Calculated properties

Crystal & System & Functional & Remark & Computed bandgap [eV] \\
\hline
α-In$_2$Se$_3$-type monolayer AlGaTe$_3$ (Te-Al-Te-Ga-Te, bottom to top) & reversed form, fourfold metal above, in the cell of the polar form with fourfold metal below & r2SCAN+rVV10 & not checked against measurements; the polar form is unstable & 0.94 \\